{"formula": "hydroxylated monoclinic ZrO2(-111) surface (4.5 bridging OH/nm²)", "case": "N atom (in C6H17HfN2O; bonded to 2 C and Hf) of the adsorbed product of the step O-Hf(NEtMe)3* + H2O → O-Hf(NEtMe)2(OH)* + HNEtMe (earlier: Hf(NEtMe)4 binds at O-H and loses NEtMe as HNEtMe), 0.75 nm⁻² coverage", "xc": "r2SCAN ΔSCF on r2SCAN+rVV10 geometries", "remark": "its lab check passed, but had no case like this; the product may have lower forms", "EB(N 1s) (adsorbate-free surface E_vac = 0, calibrated to one experimental line) [eV]": 402.22}